Simulation summary

At the r²SCAN shifted to the HSE06 gap level, Na3Ce2YS6 (#12) shows a direct absorption edge (α = 1 μm⁻¹) of 2.95 eV, a calculated onset energy in excess of the band gap Eg of 0.06 eV, a direct absorption edge (α = 10 μm⁻¹) of 5.43 eV, an optical absorption coefficient for vertical transitions at a wavelength of 589 nm of 0.00 per μm and a maximum theoretical PV efficiency for a 0.5-micrometer-thick absorber (direct absorption only) of 4.6 %.